Calculated properties

Al3FeZnCu2Te8 in Cmm2 / r²SCAN+rVV10 / maximum on-site magnetic moment 3.41 μB / spontaneous magnetization 0.00 T / energy of the lowest non-ferromagnetic order relative to the ferromagnetic state -364 meV per magnetic atom
HgReCl6 in R3 / r²SCAN+rVV10 / compression modulus 16 GPa
Pd14CoScTh4(110) in C2/m / DFT-r2SCAN / E_surf 1.56 J m-2
Zn2Pt2Mn4C(111) in P4/mmm / DFT-r2SCAN (remark: perhaps lowered by a distortion) / E_surf 1.72 J m-2
NbCO4 in R-3 / r²SCAN+rVV10 / ΔEf -2.17 eV per atom
Nb2TiO3 in P4/mmm / DFT-r2SCAN / magnetization M 0.00 μ_B/atom
Fe7Te2I10 in C2/m / r²SCAN+U+rVV10 / E(trial's own order) − E(lowest order found, collinear or not) 1.5 meV per magnetic atom / energy gain of noncollinear order at fixed geometry 1.7 meV per magnetic atom / angle between the nearest non-collinear spins 143 ° / noncollinear (NCL) energy gain ΔE vs. the lowest collinear (CL) state 1.5 meV per magnetic atom / noncoplanar energy gain ΔE vs. the lowest collinear or coplanar spin arrangement 0.0 meV per magnetic atom / EFM − E_min (minimum over collinear and non-collinear orders) 41 meV per magnetic atom
PbF2 in P-62m / DFT-r2SCAN / magnetization M 0.00 μ_B/atom